Computed values

Task: estimate the HISS result for the (010) surface of KZrSe2F [P21/m] (7.7 Å film).
Answer: computed energy gap 3.24 eV